Simulation summary

compound & symmetry & system & method & remark & result \\
\hline
Sb2STe2 & R3m, #160 & sheet, 1-layer-thick film & PBE+D3(BJ) & - & direction-averaged hole mass m_h (harmonic mean) 0.326 m_e \\
InAlB2Sb4 & Cm, #8 & - & PET-OMat-S (machine-learned potential) & without LO-TO splitting & highest optical phonon frequency at Γ 512 cm^-1 \\
vacancy-ordered double perovskite rubidium hexachlorotitanate & Fm-3m, #225 & Sb_Ti center, substituted fraction x = 1/4 & DFT (PBE) & - & theoretical widest band gap in the vicinity of the Fermi level 1.228 eV; theoretical highest occupied to lowest unoccupied eigenvalue gap 0.208 eV \\
CoNiIrSi6 (cobalt nickel iridium silicide) & Imm2, #44 & - & r2SCAN+rVV10 & - & mean atomic volume 13.4 Å³ per atom \\
AgTlTe (silver thallium telluride) & Pnma, #62 & (010) surface plane, d_slab = 9.7 Å & DFT (r2SCAN) & - & EA 3.42 eV \\
TiTaRuCo & P4mm & - & DFT (PBEsol) & - & a-axis length 3.039 Å; c 6.103 Å \\
TlGaTeS & R3m, #160 & sheet, 1-layer-thick film & r2SCAN+SOC & doubtful: it includes the strain energy of another functional's geometry & heat of formation -0.28 eV atom⁻¹ \\
intermetallic Ti2Pd3(001) surface & Cmcm, #63 & d_slab = 6.8 Å & DFT (PBEsol) & - & DOS within ~0.2 eV of E_F 0.972 states/eV per atom \\
intermetallic InSn(110) surface & P4/mmm, #123 & d_slab = 4.7 Å & DFT (r2SCAN) & - & DOS within ~0.2 eV of E_F 0.646 states/eV per atom \\
Mg2Cd2ZnCuO6 & Cm, #8 & - & DFT (PBEsol) & - & mean Zn–neighbor distance (4 nearest neighbors) 2.010 Å; mean Cu–neighbor distance (4 nearest neighbors) 1.950 Å \\
PbSnO2 & P4mm & sheet, 3 layers & rev-vdW-DF2 & doubtful & EA 5.55 eV \\
damiaoite (PtIn2) & - & (111) surface plane, d_slab = 14.7 Å & DFT (PBEsol) & - & surface energy per unit area 0.87 J/m2 \\